{"compound": "TiTa6W5", "space_group": "Immm", "system": "(001) surface, 20.5 Å film", "method": "EAM (force field)", "surface energy [J/m2]": 2.29}